Calculated properties

Task: estimate the r2SCAN meta-GGA result for the 11 O atoms (those within 4 Å of the defect) at interstitial H (charge -1; as H on metal; nearest metals Ga at 1.7 Å, Ga at 1.8 Å, Ga at 2.7 Å, Ga at 3.2 Å and Ga at 3.2 Å) in non-crystalline In-Ga oxide of metal composition In:Ga = 1:5 (remark: not checked against measurements; a learned potential made the glass; usually not the lowest form at this charge; without the cell's charged background, about 0.2 eV higher per unit of positive charge).
Answer: average O 1s XPS binding-energy shift (initial-state approximation, referenced to the same atoms without the defect) -0.20 eV

Q: What does r2SCAN meta-GGA give for an Ir-for-Si substitution (IrSi) in titanium monosilicide (Pnma) (rich limits from the elemental reference phases or the onset of spontaneous vacancy formation, neglecting secondary compound phases) (remark: not checked against measurements)?
A: The Ir impurity formation energy in the Ti-rich limit, referenced to bulk Ir is -0.92 eV and the Ir impurity formation energy in the Si-rich limit, referenced to bulk Ir is 0.69 eV.

Task: estimate the TASK result for a Si vacancy near the interface of SiO2 on relaxed Si0.5Ge0.5(001) (4.9 Å into the Si0.5Ge0.5 from interface 2, at a site bonded to 2 Ge + 2 Si) (remark: one site in one model; a nearby site is lower; a lower state of another sort isn't counted; not converged with the cell's size; the same calculation in HSE06 missed its lab check).
Answer: Hubbard U of the defect level, U_eff, with q = 0 as the middle charge state 0.95 eV

Q: What does PBEsol ΔSCF on r2SCAN geometries give for an As-for-Se substitution (AsSe) in zinc-blende ZnSe (charge -1, atom: Se with 4 Zn at 2.43 to 2.49 Å, 4.0 Å from the defect) (remark: such values missed their lab check, which had only other elements)?
A: The Se 3d XPS chemical shift relative to the defect-free host is -0.38 eV.

Q: What does r2SCAN+rVV10 with HSE06 band edges give for a Si-for-Sb substitution (SiSb) in ordered AlSb0.75As0.25 (P-43m) (atomically ordered alloy) (remark: this method missed its lab check)?
A: The max. stable charge state q is 0.00 e and the q_min (lowest stable charge state) is -1 e.

Task: estimate the HISS + transition-state theory with r2SCAN prefactors result for an O vacancy in amorphous InGaZnO4 (168-atom sample no. 8) (remark: a learned potential made the glass; not checked against measurements; corrected for the glass's own relaxation; a lower path may be missing).
Answer: log D_0 (base 10, D_0 in cm²/s) from the Arrhenius relation D = D_0 exp(-E_a/kT), q = +2, 100 to 400 °C -1.1

Q: What does PBEsol on HSE06 geometries give for the Ta-Ca pair (TaHf–CaHf) in monoclinic hafnium oxide (P21/c) (charge -2, spin 1/2, about C1 symmetry, nucleus: Hf with 7 O at 2.06 to 2.25 Å, 3.43 Å from the atom with the most spin) (remark: hardly checked against measurements for such a metal; the isotropic part lacks core polarization)?
A: The Hf-177 isotropic HFCC is 13.1 MHz and the ¹⁷⁷Hf anisotropic hyperfine parameter b (A∥ = a + 2b) is 0.68 MHz.

Task: estimate the rev-vdW-DF2 result for an ordered monolayer of the thiol C4H10S (R-SH → RS* + H*, R = butyl, H* on a surface anion) on clean RuO2(110) (coverage 5.1 molecules nm⁻², 2 per surface cell) (remark: r2SCAN+rVV10's magnetism here may be an artefact; without spin, though the layer may be magnetic).
Answer: total number of gauche linkages in the tails 0 per cell, average number of bonds to the surface 1 per molecule and mean S_ads–Ru_surf bond length 2.32 Å

Task: estimate the DD-RSH-CAM result for a Re-for-Al substitution (ReAl) in ordered Ga0.75Al0.25P (P-43m) (atomically ordered alloy) (remark: a charge may not be stable).
Answer: max. stable charge state q 2 e

Task: estimate the HSE06 hybrid DFT result for a Si atom (bonded to 4 O at 1.62 to 1.63 Å; 4.4 Å from the defect's centre; 1.1 Å into the amorphous SiO2 from the Si/SiO2 interface at the channel's lower face) at interstitial H (charge -1; 0.6 Å into the amorphous SiO2 from the SiO2/HfO2 interface nearest the channel's lower face) in a stack of HfO2-on-SiO2 dielectric stack on the (110) surface of silicon (remark: one small model of the interface).
Answer: ground-state IAO charge of Si 1.80 e

Q: What does r2SCAN+rVV10 give for the reaction Al-O + HBr → Al-Br + H-O of one molecule with one Al-O bond in Al2SiO5 in non-crystalline form (attack on Al bonded to 4 O, cleaving one typical 1.81 Å bond to O that links 3 Al, at 110° and 115° to that bond) (remark: a learned potential made the glass; other bonds change too; the attacked bond doesn't fully break)?
A: The ΔE_ZPE at the TS (vs. free gas + empty glass) is 0.01 eV.

Task: estimate the RPBE//rev-vdW-DF2 result for CH3CH2OH adsorbed on the Ir(111) surface with 3.1 preadsorbed acetylacetonate ligands per nm² (1.61 nm² cell, acac: acetylacetonate) (remark: the same calculation in rev-vdW-DF2 missed its lab check on clean surfaces; the layer has a lower arrangement that the search missed; the search may have missed a lower arrangement of the layer; the clean surface's cell may differ in width).
Answer: change in adsorption energy relative to the clean surface (positive = weaker binding) 1.11 eV

Q: What does BEEF-vdW on rev-vdW-DF2 geometries give for an ordered monolayer of the phosphonic acid C18H39O3P (R-PO(OH)2 → RPO3H* + ½ H2, R = octadecyl) on bare Rh(111) surface (coverage 3.22 molecules nm⁻², 1 per surface cell) (remark: this kind of calculation missed its lab check; such changes were mostly too negative)?
A: The work function change upon coating is -1.45 eV.

Task: estimate the r2SCAN+rVV10 result for an unsupported 6-cation-layer HfO2 (001) slab cleaved from the monoclinic P21/c phase (unpassivated slab, 2×1 in-plane supercell, 1 Ce in place of Hf per 53 Å², dopants in the outermost cation plane) (remark: not checked against measurements).
Answer: E_sol(Ce) per Ce, fluorite CeO2 absorbed, monoclinic HfO2 expelled -0.510 eV per Ce and E_vac offset change vs. undoped film (dopant-side face − far face) -0.72 eV

Q: What does CCSD(T)//ωB97X-D3(BJ) give for the gas-phase ion-pair formation e⁻ + GaPhCl2 → GaCl2⁻ + Ph⁺ + e⁻ (remark: not checked against measurements)?
A: The reaction threshold energy from thermochemistry at 0 K is 8.92 eV.

Task: estimate the BEEF-vdW on rev-vdW-DF2 geometries result for an ordered monolayer of the carboxylic acid C13H23F3O2 (R-COOH → RCOO* + ½ H2, R = 12,12,12-trifluorododecyl) on bare Al(111) (4.15 molecules per nm², 2 per cell) (remark: this kind of calculation missed its lab check; such changes were mostly too negative; a thicker slab binds a little more weakly).
Answer: work function change upon coating -0.18 eV